Formula & Symmetry & Method & Mixing energy relative to In$_{4}$AlSb$_{5}$ and In$_{4}$AlAs$_{5}$ in the I$\bar{4}$ structure [meV atom⁻¹] \\
\hline
In$_{4}$AlSb$_{2}$As$_{3}$ & C2, No. 5 & PET-OMat-S (machine-learned potential) & 11.08 \\